First-principles data

Mn3Sn (space group Pm-3m) | GGA-PBEsol (remark: not the ground state) | calculated band gap: 0.00 eV; vs experiment: Mn3Sn (P63/mmc): band gap 0 eV (a metal, no gap)
W2NbCN2 (space group Imm2) | HSE | calculated band gap: 0.00 eV
SrMg2PtGa (space group I4mm) | HSE | calculated band gap: 0.00 eV
IrCu2Al (space group F-43m) | HSE12s | calculated band gap: 0.00 eV
wurtsalt ZnZrN2 (space group P3m1), +3% biaxial strain in the (0001) plane, other dimensions held | TASK | calculated band gap: 2.91 eV
Rb2KPdCl6 (space group I4/m) | HSE | calculated band gap: 0.00 eV
RuIn3 (space group P4_2/mnm), under biaxial strain of -2.4% in the (110) plane | HSE | calculated band gap: 0.42 eV
InGa5P3Sb3 (space group P3m1) | vdW-DF3-opt1 | calculated band gap: 0.00 eV
V2CuPd5 (space group I4/mmm) | GGA-PBEsol | calculated band gap: 0.00 eV
V4MoAl (space group P4/mmm), under 4 GPa | GGA-PBEsol | calculated band gap: 0.00 eV
HfZrNiSi3 (space group Amm2) | HSE | calculated band gap: 0.00 eV
NaNbS2 (space group P-6m2) | MN12-L | calculated band gap: 0.57 eV
Rb2KInI4 (space group P2/m) | HSE | calculated band gap: 3.70 eV
ScInW2N6 (space group Pm), under biaxial strain of -3% in the (100) plane | HSEsol | calculated band gap: 2.42 eV
Rb6Te2SeS (space group P3) | HSE | calculated band gap: 2.48 eV
AuZn (space group P-6m2) | HSE | calculated band gap: 0.00 eV; vs experiment: AuZn (CsCl type, Pm-3m): band gap 0 eV (a metal, no gap)
FrYTe2 (space group P6_3/mmc), at the lattice parameters of FrScTe2 | HSE | calculated band gap: 1.68 eV
ordered Sc0.5Ga0.5N (space group R-3m), under uniaxial strain of +2.4% in the [11-20] direction, other dimensions fixed | GW (G0W0 from HSE06) | calculated band gap: 2.78 eV
Nb4ZnAlC2 (space group P-6m2) | rev-vdW-DF2 | calculated band gap: 0.00 eV
InGa3N2As2 (space group R3m) | HSEsol | calculated band gap: 0.00 eV
Pd3In (space group Pm-3m), under biaxial strain of -0.75% in the (111) plane | GGA-PBEsol | calculated band gap: 0.00 eV
Hg4SSe2Te (space group P3m1) | HSE | calculated band gap: 0.00 eV
ordered MgTe0.25S0.75 (space group Cm) | GGA-PBEsol | calculated band gap: 1.83 eV
RhIr7 (space group Fm-3m) | PBEsol+SOC | calculated band gap: 0.00 eV
Sr2CaO3 (space group P-3m1), -1% biaxial strain in the (0001) plane | PBEsol+D3 | calculated band gap: 3.28 eV
BaSrCa2O8 (space group C2/m) | HSE | calculated band gap: 4.34 eV
In2GaAl2N5 (space group R3m) | OFR2 | calculated band gap: 0.81 eV
TlSiP (space group R3m) | HSE | calculated band gap: 0.40 eV
HgTlAlSeTe3 (space group P1) | HSEsol | calculated band gap: 1.04 eV
Ti3MnFe2 (space group P4/mmm), at 4 GPa | MGGAC | calculated band gap: 0.00 eV
ZnFeSb (space group P4/nmm) | HISS | calculated band gap: 0.00 eV
vacancy-ordered double perovskite Cs2PbCl6 | evGW@r2SCAN | calculated band gap: 4.42 eV